DFT results

| compound | system | functional | remark | result |
|---|---|---|---|---|
| reduced-density amorphous InGaZnO4 (ρ = 4.75 g cm⁻³) | Zn atom (bonded to 4 O; 3.73 Å from the defect) at an O vacancy (charge 0; the missing O was bonded to 2 Ga and 1 Zn; nearest metals Ga at 2.1 Å, Ga at 2.4 Å, Zn at 2.6 Å, In at 3.6 Å and In at 3.6 Å) | LAK on r2SCAN geometries | such values missed their lab check; a learned potential made the glass | ⁶⁷Zn quadrupolar coupling constant C_Q -29.3 MHz |
| amorphous oxide of Ga and Zn in the atomic ratio 1:2 | Zn atom (bonded to 4 O; 3.61 Å from the defect) at interstitial H (charge -1; as a hydroxyl; nearest metals Zn at 2.5 Å, Zn at 2.7 Å, Zn at 2.8 Å, Ga at 2.9 Å and Ga at 3.0 Å) | HSE06 on r2SCAN geometries | such values missed their lab check; a learned potential made the glass; it may ionize in a larger cell; metals trap two of the electrons, and in HSE06 such forms are almost never as stable as charge +1 | ⁶⁷Zn quadrupolar coupling constant C_Q -18.4 MHz |
| amorphous oxide with a metal composition of In:Ga:Zn = 1:1:2 | Zn atom (bonded to 4 O at 1.97 to 2.02 Å), pristine structure from quench run 5 | LAK on r2SCAN geometries | such values missed their lab check; a learned potential made the glass | ⁶⁷Zn quadrupolar coupling constant C_Q -10.8 MHz |
| amorphous In-Ga-Zn oxide (In:Ga:Zn = 1:3:6) | Zn atom (bonded to 5 O; 3.06 Å from the defect) at interstitial H (charge -1; as H on metal; nearest metals Ga at 1.6 Å, Ga at 2.3 Å, Zn at 2.6 Å, Zn at 3.1 Å and Zn at 3.3 Å) | LAK on r2SCAN geometries | such values missed their lab check; a learned potential made the glass; usually not the lowest form at this charge | ⁶⁷Zn quadrupolar coupling constant C_Q 21.4 MHz |
| amorphous Ga-Zn oxide (Ga:Zn = 1:1) | Zn atom (bonded to 4 O at 1.92 to 2.05 Å) (the lower in coupling of 2 such), defect-free, quenched sample 1 | DFT (r2SCAN) | such values missed their lab check; a learned potential made the glass | ⁶⁷Zn quadrupolar coupling constant C_Q -19.5 MHz; asymmetry parameter η of the electric field gradient tensor 0.57 |
| amorphous oxide with a metal composition of In:Ga:Zn = 2:1:3 | Zn atom (bonded to 4 O at 1.91 to 2.08 Å), pristine structure from quench run 1 | DFT (r2SCAN) | such values missed their lab check; a learned potential made the glass | ⁶⁷Zn quadrupolar coupling constant C_Q -17.9 MHz; asymmetry parameter η of the electric field gradient tensor 0.61 |
| amorphous oxide of In and Zn in the atomic ratio 5:1 | Zn atom (bonded to 5 O; 2.40 Å from the defect) at an O vacancy holding two H (charge +2; as one H on metal and a hydroxyl; the missing O was bonded to 4 In and 1 Zn; nearest metals Zn at 2.0 Å, In at 2.3 Å, In at 2.6 Å, In at 2.7 Å and In at 2.8 Å) | HSE06 on r2SCAN geometries | such values missed their lab check; a learned potential made the glass | ⁶⁷Zn quadrupolar coupling constant C_Q 22.3 MHz |
| amorphous oxide with a metal composition of In:Ga:Zn = 2:1:2 | Zn atom (bonded to 4 O at 1.90 to 2.12 Å), pristine structure from quench run 2 | r2SCAN with semicore states | such values missed their lab check; a learned potential made the glass | ⁶⁷Zn quadrupolar coupling constant C_Q -27.7 MHz |